DFT results

1. AuLaTe [No. 129]: r²SCAN+rVV10 resistivity–mean free path product along the worst axis 967 ×10⁻¹⁶ Ω m²
2. Au4InSi3Sr2 [No. 115]: r2SCAN meta-GGA resistivity–mean free path product along the worst axis 16.6 ×10⁻¹⁶ Ω m²
3. AsSn4Te7 [No. 164]: r²SCAN+rVV10 resistivity–mean free path product along the worst axis 52.3 ×10⁻¹⁶ Ω m²
4. Co8Mn [No. 139]: r2SCAN meta-GGA resistivity–mean free path product along the worst axis 10.7 ×10⁻¹⁶ Ω m², spin polarization of the current 71 %
5. CrMn2GeN [P-4m2]: r2SCAN meta-GGA resistivity–mean free path product along the worst axis 44.4 ×10⁻¹⁶ Ω m²
6. Mg3Ag4Al [I4/mmm]: r2SCAN meta-GGA resistivity–mean free path product along the worst axis 18.7 ×10⁻¹⁶ Ω m²
7. Ba2CuIr3O12 [No. 2]: r²SCAN+U resistivity–mean free path product along the worst axis 101 ×10⁻¹⁶ Ω m², spin polarization of the current -43 %
8. IrLa6Pd5 [No. 71]: r2SCAN meta-GGA resistivity–mean free path product along the worst axis 15.8 ×10⁻¹⁶ Ω m²
9. La2IrPtZn [P4/nmm]: r2SCAN meta-GGA resistivity–mean free path product along the worst axis 54.7 ×10⁻¹⁶ Ω m²
10. CeHgPd [No. 189]: r2SCAN meta-GGA resistivity–mean free path product along the worst axis 22.5 ×10⁻¹⁶ Ω m²
11. Al2Ru3Sn [No. 123]: r2SCAN meta-GGA resistivity–mean free path product along the worst axis 9.37 ×10⁻¹⁶ Ω m²
12. C3Nb4Ti2Zn3 [No. 15]: r2SCAN meta-GGA resistivity–mean free path product along the worst axis 26.2 ×10⁻¹⁶ Ω m²
13. BaCuGa6 [No. 123]: r2SCAN meta-GGA resistivity–mean free path product along the worst axis 30.2 ×10⁻¹⁶ Ω m²
14. CaMg14Zr [No. 187]: r2SCAN meta-GGA resistivity–mean free path product along the worst axis 22.8 ×10⁻¹⁶ Ω m²
15. Ge3PtY2 [No. 69]: r2SCAN meta-GGA resistivity–mean free path product along the worst axis 25.5 ×10⁻¹⁶ Ω m²
16. Al2TaV [No. 139]: r2SCAN meta-GGA resistivity–mean free path product along the worst axis 15.4 ×10⁻¹⁶ Ω m²
17. Pd5RhSc4 [No. 12]: r2SCAN meta-GGA resistivity–mean free path product along the worst axis 22.2 ×10⁻¹⁶ Ω m²
18. Y2Rh5Sb3 [Cmc21]: r2SCAN meta-GGA resistivity–mean free path product along the worst axis 96.2 ×10⁻¹⁶ Ω m²
19. Ir3Nb2Ni3 [No. 47]: r2SCAN meta-GGA resistivity–mean free path product along the worst axis 20.5 ×10⁻¹⁶ Ω m²
20. As4Fe2Pd2Zr3 [No. 6]: r2SCAN meta-GGA resistivity–mean free path product along the worst axis 155 ×10⁻¹⁶ Ω m², spin polarization of the current -26 %
21. AcRb3Te6Th2 [No. 12]: r²SCAN+rVV10 resistivity–mean free path product along the worst axis 140 ×10⁻¹⁶ Ω m²
22. ScMg3Pt3 [Cmmm]: r2SCAN meta-GGA resistivity–mean free path product along the worst axis 27.2 ×10⁻¹⁶ Ω m²
23. Bi3HfTi3 [No. 148]: r2SCAN meta-GGA resistivity–mean free path product along the worst axis 56.6 ×10⁻¹⁶ Ω m², spin polarization of the current 13 %
24. La4P3 [R-3m]: r²SCAN+rVV10 resistivity–mean free path product along the worst axis 88.6 ×10⁻¹⁶ Ω m², spin polarization of the current -19 %
25. CuNbPt2 [No. 59]: r2SCAN meta-GGA resistivity–mean free path product along the worst axis 16.0 ×10⁻¹⁶ Ω m²
26. Sr2Pt4In3Ga [P-4m2]: r2SCAN meta-GGA resistivity–mean free path product along the worst axis 36.0 ×10⁻¹⁶ Ω m²
27. Rb5Au4 [P21/c]: r2SCAN meta-GGA resistivity–mean free path product along the worst axis 99.2 ×10⁻¹⁶ Ω m²
28. GeNbRhRu [No. 119]: r2SCAN meta-GGA resistivity–mean free path product along the worst axis 40.6 ×10⁻¹⁶ Ω m²
29. Au6Pd5Zr [No. 71]: r2SCAN meta-GGA resistivity–mean free path product along the worst axis 18.1 ×10⁻¹⁶ Ω m²
30. AuCu2La8 [No. 12]: r2SCAN meta-GGA resistivity–mean free path product along the worst axis 38.9 ×10⁻¹⁶ Ω m²
31. Al2Cr [No. 63]: r2SCAN meta-GGA resistivity–mean free path product along the worst axis 307 ×10⁻¹⁶ Ω m²
32. Sb3Te [No. 63]: r²SCAN+rVV10 resistivity–mean free path product along the worst axis 14.9 ×10⁻¹⁶ Ω m²